Calculations on PbCsI2Cl in Pmn2_1, #31 with r²SCAN yield a volume of 42.4 Å³ per atom.

With MACE-MPA-0 (machine-learned potential), we obtain for a H-on-N substitution in rock salt MnN (substituted fraction x = 1/16) (remark: not the ground state) a substitution energy of 0.07 eV.